Simulation summary

compound	space group	method	remark	adsorption energy of CH3 by RPBE [eV]
CuCo<sub>4</sub>Pd<sub>2</sub>Te<sub>12</sub>(001) surface	C2	RPBE	relaxed again to a volume 9% larger than its try's	0.79